Calculated properties

HSE06-D3(BJ)//r2SCAN+rVV10 predicts that the reaction Ru(PhEt)(Et-chd) → Ru(PhEt)* + Et-chd (Ru(PhEt)(Et-chd) = (1-ethyl-1,4-cyclohexadiene)(ethylbenzene)ruthenium) at a full inhibitor layer of acetic acid (bound by AcOH + OH* → C2H3O2* + H2O; 3.4 per nm²), less one molecule per cell, on amorphous SiO2 with 4.1 OH per nm² (1.45 nm² cell) (remark: not checked against measurements; from a constrained structure, not a true saddle; one patch of a glass that a learned potential made; the constraint may raise the top; the slab has a lower form; the true top may be higher) has a transition-state energy (relative to the separated reactants) of 1.86 eV and a shift of the transition-state energy by the inhibitor (inhibited less uninhibited surface, each at its best site) of 1.50 eV.